Simulation summary

| formula | space group | case | functional | result |
|---|---|---|---|---|
| LaYAl2O6 | Pmn21 | - | DFT-HSE06 | calculated least direct gap 6.37 eV; calculated band gap with spin-orbit coupling 6.34 eV; density 5.95 g/cm³; energy above competing phases 28 meV/atom |
| Ni20GaGe2B6N | I4mm | no spin | DFT-r2SCAN | volume 9.7 Å³ per atom |